Simulation summary

Q: What does r2SCAN give for TiMoP$_2$ (titanium molybdenum phosphide) in P$\bar{3}$m1, no. 164?
A: The magnitude of C$_Q$(Mo) is 3.36 MHz, the highest nuclear quadrupole resonance frequency of molybdenum is 1.01 MHz, the electric field gradient V$_{zz}$ at P is -1.60 ×10²¹ V/m² and the P-site field-gradient asymmetry parameter is 0.00.